We ran r²SCAN+rVV10 on a free-standing (-111) film of 5 cation layers cut from monoclinic (P21/c) HfO2 (with 6 H2O taken up on each face per 44 Å² cell) (remark: not checked against measurements) and found that its mean bond length in cation layer 1 (counted from the surface, mean of both faces) is 2.132 Å, its mean bond length in cation layer 2 (counted from the surface, mean of both faces) is 2.124 Å and its mean bond length in cation layer 3 (counted from the surface, mean of both faces) is 2.125 Å.
When a free-standing (-101) film of 8 cation layers cut from monoclinic (P21/c) ZrO2 (with 3 × (O replaced by NH) on each face per 35 Å² cell) is calculated with r²SCAN+rVV10 (remark: not checked against measurements), the mean bond length in cation layer 1 (counted from the surface, mean of both faces) is 2.143 Å, the mean bond length in cation layer 2 (counted from the surface, mean of both faces) is 2.163 Å, the mean bond length in cation layer 3 (counted from the surface, mean of both faces) is 2.160 Å and the mean bond length in cation layer 4 (counted from the surface, mean of both faces) is 2.144 Å.
When a free-standing (001) film of 6 cation layers cut from polar orthorhombic (Pca21) Hf0.5Zr0.5O2 (polar axis c, Hf and Zr in alternate planes, at +3% biaxial strain, with 1 × (OH⁻ added on the positive face and H⁺ added on the negative face) per 28 Å² cell) is calculated with r²SCAN+rVV10 (remark: not checked against measurements), the mean bond length in cation layer 1 (counted from the polarization's positive face) is 2.096 Å, the mean bond length in cation layer 2 (counted from the polarization's positive face) is 2.170 Å, the mean bond length in cation layer 3 (counted from the polarization's positive face) is 2.163 Å, the mean bond length in cation layer 4 (counted from the polarization's positive face) is 2.160 Å, the mean bond length in cation layer 5 (counted from the polarization's positive face) is 2.135 Å and the mean bond length in cation layer 6 (counted from the polarization's positive face) is 2.113 Å.